Computed values

formula & symmetry & case & theory & remark & equilibrium activation energy of diffusion as an interstitial, from its most stable site (Rh-rich) [eV] & equilibrium activation energy of diffusion as an interstitial, from its most stable site (Si-rich) [eV] \\
\hline
RhSi & Pnma & Cr impurity, chemical potentials bounded by the elemental phases or spontaneous vacancy formation, competing compounds not considered & optB86b-vdW on r2SCAN geometries & not checked against measurements & 2.79 & 4.14 \\